Calculated properties

formula, symmetry, case, theory, remark, largest spin moment on one atom [μB], measured
MoO2, Fm-3m, "point defect P_O, substituted fraction x = 1/32", HSEsol, doubtful: the result may have an error that comes from the set-up or the analysis, 1.393, -
α-PbO2-type O2Sn, Pbcn, "point defect W_Sn, substituted fraction x = 1/8", HISS, "doubtful: differences from other cells or methods may come from unequal k-meshes, smearings or other settings", 1.136, -
Fe4Ni5Pd4, -, "(100) slab, thickness: approx. 9 Å, indexing: ordered cell, substitution: Mn for outermost Fe", HISS, -, 4.407, -
Li9MgCo2O3, P-3m1, -, r2SCAN meta-GGA, -, 1.964, -
BaMnP2Se8, P-3, -, HLE17, -, 3.906, -
Cs5HBr4, Fmmm, "Se substituting for Br (site 2 of 2), 1 in 12", DD-r2SCANH, -, 0.860, -
Ba2CaSe4Sn, P2/m, "point defect Ag_Sn, substituted fraction x = 1/4", r2SCAN+D3(BJ), -, 0.089, -
CsFeO8S2, P-3, -, r2SCAN meta-GGA, not the ground state, 4.124, -
DyK3O8V2, P-3m1, -, r2SCAN meta-GGA, not the ground state, 4.902, -
TiNiSi-type CoGeMn, -, "(010) facet, d_slab = 5.6 Å", r2SCAN meta-GGA, -, 3.968, -
Ca2F8Rh, C2/m, "(001) facet, d_slab = 4.2 Å", vdW-DF2, -, 0.654, -
CuGdO2, -, "(11-20) slab, thickness: approx. 7 Å, indexing: ordered cell, substitution: La for outermost Gd", r2SCAN meta-GGA, -, 6.895, -
Cl4CrRb2, I4/mmm, -, HSE06 hybrid DFT, -, 3.638, "ordered moment = 3.8 μB (K2NiF4 type, for Cr, 4.3 K, neutron scattering)"
Cs2Ni3S4, Fmmm, "(110) facet, d_slab = 7.6 Å", r2SCAN meta-GGA, -, 0.681, -
Tl2TiFCl4, P4/mmm, -, PBEsol+U, -, 0.913, -
delafossite AgInO2, R-3m, "Sb substituting for Ag, 1 in 7", r2SCAN+D3(BJ)-ATM, "doubtful: differences from other cells or methods may come from unequal k-meshes, smearings or other settings", 0.303, -